Simulation summary

Calculations on CHCHCHCHCCH(ads) → CHCHCCHCCH(ads) + H(ads) on the Ir(100) surface with harmonic transition-state theory on r2SCAN+rVV10//rev-vdW-DF2 (remark: the same calculation in rev-vdW-DF2 missed its lab check on barriers) yield a log10(kf/s⁻¹) at 200 °C of 8.1, a log10(kf/s⁻¹) at 300 °C of 9.0, a log10(kf/s⁻¹) at 400 °C of 9.7 and a log10 of the backward rate constant in site⁻¹ s⁻¹ at 300 °C and unit coverages of 5.6.
Calculations on diffusion of bromine in bulk rhodium with RPBE (remark: the same calculation in r2SCAN missed its lab check) yield a diffusion activation energy Q, including any defect formation of 2.72 eV.
Calculations on Cl migration by the interstitial mechanism in zinc-blende InP [F-43m] (path: the lowest for long-range travel, charge -1) with r2SCAN (remark: this method missed its lab check) yield a migration barrier at a hydrostatic volumetric strain of -1.5% of 0.906 eV, a migration barrier at a hydrostatic volumetric strain of +1.5% of 0.866 eV, an Em at -2% biaxial (001) in-plane strain, most favourable orientation of 0.880 eV, an Em at +2% biaxial (001) in-plane strain, most favourable orientation of 0.807 eV, a migration energy at -1% strain under uniaxial stress along [110], most favorable orientation of 0.855 eV and a migration energy at +1% strain under uniaxial stress along [110], most favorable orientation of 0.847 eV.
Calculations on an O atom (bonded to 2 In and 1 Ga; 3.79 Å from the defect) at interstitial H (charge +1; as a hydroxyl; nearest metals In at 2.5 Å, In at 2.7 Å, In at 2.7 Å, In at 2.8 Å and In at 2.9 Å) in amorphous In-Ga oxide (In:Ga = 2:1) with LAK on r2SCAN geometries (remark: such values missed their lab check; a learned potential made the glass) yield a ¹⁷O quadrupolar coupling constant C_Q of 5.08 MHz.
Calculations on Pd_Si in the outermost plane of the mixed Si/Ti-terminated C54-TiSi₂(131) surface (indexed with a < b < c) with BEEF-vdW on rescaled rev-vdW-DF2 geometries (remark: the same calculation in rev-vdW-DF2 missed its lab check on pure metals) yield a substitution energy of Pd for Si relative to bulk Pd and bulk Si of 0.19 eV and a seg. energy (ref. like site at depth 4.6 Å, negative favors this site) of -1.08 eV.
With rev-vdW-DF2//r2SCAN+rVV10, we obtain for a neutral Sb atom on Si's site in biaxially strained (−3.0%) clean Si(001)-(2×1) (surface cell area 2.22 nm²) (remark: r2SCAN+rVV10 missed its lab check; may include the trapping of the dopant's carrier) a layer-9-to-layer-6 segregation energy, negative values favour segregation of -0.11 eV.
Calculations on a strontium substitutional on aluminum in ordered In₀.₅Al₀.₅P [P4̄m2, #115] with r2SCAN yield a number of unpaired electrons in the 0 charge state of 1, a number of unpaired electrons in the -1 charge state of 0.0 and a m_loc(Sr), q = 0, PAW-sphere projection of 0.04 μB.
With r2SCAN-D4//ωB97X-D3(BJ), we obtain for the capture of a free electron by vapor-phase ZrCl₃(NiPr₂) with dissociation to ZrCl₃⁻ + NiPr₂ (remark: not checked against measurements; a ground state's spin is unsure) a thermodynamic threshold (T = 0 K) of 2.48 eV.
Calculations on a Ga atom (with a share of the trapped electrons; neighbours O at 1.88, 1.95 and 2.03 Å; nearest metal Zn at 2.51 Å; 1.62 Å from the defect) at an O vacancy with one H 2.1 Å away (charge -1; as H on metal; the missing O was bonded to 1 Ga and 2 Zn; the metals nearest to the vacant site are Zn at 1.4 Å, Ga at 1.6 Å, Zn at 2.8 Å, Zn at 3.4 Å and Zn at 3.6 Å) in amorphous InGaZnO4 with r2SCAN (remark: not checked against measurements; a learned potential made the glass; metals trap two of the electrons, and in HSE06 such forms are almost never as stable as charge +1; without the cell's charged background, about 0.2 eV higher per unit of positive charge; with the core hole its sign may differ) yield an initial-state Ga 1s core-level binding energy shift relative to the Ga average in the defect-free film of -0.28 eV and a Ga 1s binding energy shift in the initial-state approximation, relative to the same atom without the defect of -0.13 eV.
Calculations on a surface As atom (bonded to 2 Ga and In, and to Cl of the adsorbate; 0.6 Å below the adsorbate-free surface's top heavy atom) beside reacted Cl2 (split into Cl (on In) and Cl (on As)) on clean (110) surface of In₀.₅Ga₀.₅As (surface concentration Γ = 0.69 nm⁻²) with PBEsol ΔSCF on r2SCAN+rVV10 geometries (remark: its lab check passed, but had no case like this; the alloy is an ordered stand-in; other products may be lower) yield an As 3d5/2 chemical shift referenced to the substrate's own As 3d5/2 line of 1.08 eV.
With PBEsol on HSE06 geometries, we obtain for the fluorine-nitrogen pair (F_O–N_O) in cubic yttrium oxide [Ia3̄, #206] (charge +1, spin 1/2, about C1 symmetry, nucleus: O with 4 Y at 2.25 to 2.36 Å, 2.99 Å from the atom with the most spin) a ¹⁷O isotropic hyperfine coupling constant of -2.11 MHz, an anisotropic part b of the ¹⁷O hyperfine interaction (A∥ = a_iso + 2b) of -3.68 MHz, an eQV_zz/h at the ¹⁷O nucleus of -0.57 MHz and an integrated spin magnetization in the atom's Voronoi volume of 0.022 electrons.
Calculations on the carbon-vacancy pair (C_As–V_Ga) in zinc-blende gallium arsenide (net spin moment: 2 μB for charge -2, 1 μB for charge -3) with DD-r2SCAN (remark: the pair isn't bound at some charges; such values missed their lab check) yield a vertical photoluminescence energy for electron capture at charge -2 of 0.45 eV, a vertical optical transition energy for electron ionization at q = -3 of 0.78 eV, a vertical emission energy for recombination of a valence band hole with the defect in charge state -3 of 0.57 eV and a vertical excitation energy from the VBM to the defect level, initial charge state -2 of 0.90 eV.
Calculations on a single interstitial Sn atom in a-Si₄O₅N₂ (charge state 0, ground-state site in each structural model, averaged over models) with r2SCAN (remark: not checked against measurements; a learned potential made the glass) yield a dissolution energy relative to bulk Sn of 1.26 eV and a solution energy relative to a free Sn atom of -1.87 eV.
With binary-encounter-Bethe (BEB) theory on G0W0 levels//ωB97X-D3(BJ), we obtain for gaseous SbH3 (name: antimony trihydride) (remark: not checked against measurements) an electron energy at which the ionization cross section peaks of 53 eV.
With transition-state theory with Eckart tunneling on ωB97M-V//ωB97X-D3(BJ), we obtain for the gas-phase ligand exchange MoO2(acac)2 + AlCl3 → MoO2(acac)Cl + Al(acac)Cl2 (acac: acetylacetonate) (remark: not checked against measurements; in ωB97M-V at 300 °C it's limited by collisions, so only an upper bound; part of the path wasn't followed, so the barrier may be higher; overstated, as the saddle lies below the reactants) a log10 of the bimolecular rate constant in cm³/(molecule·s) at 100 °C (high-pressure limit) of -9.6, a log10 of the bimolecular rate constant in cm³/(molecule·s) at 200 °C (high-pressure limit) of -9.6, a log10 of the bimolecular rate constant in cm³/(molecule·s) at 300 °C (high-pressure limit) of -9.6 and a log10 of the bimolecular rate constant in cm³/(molecule·s) at 400 °C (high-pressure limit) of -9.6.
With LAK on r2SCAN geometries, we obtain for an O atom (bonded to 1 In and 1 Ga; 2.58 Å from the defect) at interstitial H (charge -1; as H on metal; nearest metals In at 1.9 Å, In at 2.0 Å, Ga at 3.2 Å, Ga at 3.2 Å and In at 3.5 Å) in a-InGaO (In:Ga = 1:2) (remark: such values missed their lab check; a learned potential made the glass; usually not the lowest form at this charge; includes a lasting rearrangement of the glass) a ¹⁷O quadrupolar coupling constant C_Q of -5.79 MHz.
Calculations on the initially clean α-Al₂O₃(11̄02) surface with 4.1 O atoms per nm² each replaced by 2 Br (surface unit cell of 1.22 nm²) with r2SCAN+rVV10 (remark: a rebuilt layer, which a real surface needn't reach) yield a valence band maximum of the slab's upper half relative to vacuum of -7.39 eV and a lowest unoccupied state in the upper half of the slab, referenced to the vacuum level of -2.75 eV.
With rev-vdW-DF2, we obtain for the decomposition of Ni(CH₂CHCH₂)₂* to Ni(CH₂CHCH₂)(CH₂CHCH)* + H* over Ni/Si-terminated NiSi(111) in the presence of coadsorbed CH₃ (5.2 nm⁻²) (1.16 nm² surface supercell) (remark: this method missed its lab check on clean surfaces' barriers; the surface itself rearranges; the layer rearranges into a higher form than its reference, and a lower one may exist; it binds differently on the clean surface) a change in transition-state energy from the clean surface, with both energies relative to the gas of 2.93 eV.
Calculations on monolayer GeS in the SnS structure (at +4% biaxial strain, in a form that is relaxed from a start with the two planes slid opposite ways, and the metals close together between the chalcogens, on the polar form's lattice) with LDA (remark: not checked against measurements) yield an E − E_polar of 91.02 meV per 4-atom cell.
Calculations on titanium dioxide [I4₁/amd, #141] (anatase, pulled along [100] with all other stresses relaxed to zero) with r2SCAN (remark: past the first instability in r2SCAN) yield a lowest phonon frequency at 5% tensile strain (small-supercell wavevectors, translational modes excluded, negative if imaginary) of -3.16 THz, a lowest phonon frequency at 10% tensile strain (small-supercell wavevectors, translational modes excluded, negative if imaginary) of -7.64 THz and a lowest phonon frequency at 17.5% tensile strain (small-supercell wavevectors, translational modes excluded, negative if imaginary) of -10.50 THz.
With LAK on r2SCAN geometries, we obtain for a Ga atom (bonded to 4 O; 3.05 Å from the defect) at interstitial H (charge -1; as a hydroxyl; nearest metals Ga at 2.3 Å, Zn at 2.4 Å, In at 3.0 Å, Ga at 3.1 Å and In at 3.1 Å) in amorphous multicomponent oxide with In, Ga and Zn cations in a mole ratio of 1:1:2 (remark: such values missed their lab check; a learned potential made the glass; it may ionize in a larger cell; metals trap two of the electrons, and in HSE06 such forms are almost never as stable as charge +1; the sign means little, as η is near 1) a quadrupole interaction constant C_Q of the ⁷¹Ga nucleus of -13.8 MHz.
Calculations on Al(N(CH₃)₂)3Cl* → Al(N(CH₃)₂)2Cl* + N(CH₃)₂* on the Al-terminated NiAl(100) surface with harmonic transition-state theory on rev-vdW-DF2 (remark: this method missed its lab check on barriers) yield a log10(kf/s⁻¹) at 200 °C of 6.3, a log10(kf/s⁻¹) at 300 °C of 7.5, a log10(kf/s⁻¹) at 400 °C of 8.3 and a log10 of the backward rate constant in site⁻¹ s⁻¹ at 300 °C and unit coverages of -0.3.
Calculations on a rhenium substitutional on silicon in 4H-silicon carbide [P6₃mc, #186] (4H polytype, charge +1, spin 1, on the quasi-cubic site of Si, about C3v symmetry, nucleus: Si with 4 C at 1.87 to 1.91 Å, 3.09 Å from the atom with the most spin, mean of 3 alike) with PBEsol on HSE06 geometries (remark: the isotropic part lacks core polarization) yield a ²⁹Si isotropic hyperfine coupling constant of -30.6 MHz and an A_dip(²⁹Si) (A∥ = A_iso + 2A_dip) of -2.29 MHz.
With r2SCAN+rVV10, we obtain for the reaction Te-O + H2O → Te-OH + H-O of one molecule with one Te-O bond in TeO₂ in non-crystalline form (single typical site: bond length 2.13 Å, Te under attack with 4 O neighbors, departing O with 2 Te neighbors and a bond angle of 132°) (remark: barely checked against measurements; a learned potential made the glass; other bonds change too; probably about 0.2 eV too low, to judge by coupled cluster on molecules) a reaction barrier measured from the molecule's most stable state beside the bond of 1.26 eV.